Calculated properties

Q: What does PBEsol give for HfTiGe2 [Amm2]?
A: The E_form is -0.53 eV/atom.

Task: estimate the PBE result for PbAl2HfO6 [R32].
Answer: E_form -2.47 eV/atom

Q: What does PW91 give for AlBP2 [R3m] (remark: doubtful: it includes the strain energy of another functional's geometry)?
A: The E_form is -0.25 eV/atom.

Q: What does revTPSS give for MoO5W [I4mm] (remark: doubtful: it includes the strain energy of another functional's geometry)?
A: The E_form is -1.69 eV/atom.

Q: What does r²SCAN give for HfZr4NbN6 [Cm]?
A: The E_form is -1.86 eV/atom.

Q: What does PBEsol give for BaHf2O6Sr [Imm2]?
A: The E_form is -3.51 eV/atom.

Q: What does PBE give for Ba2HfO6Zr [P4/mmm] (remark: doubtful: it includes the strain energy of another functional's geometry)?
A: The E_form is -3.35 eV/atom.

Task: estimate the PBE result for Ti3CoSi8 [Pm-3m].
Answer: E_form -0.13 eV/atom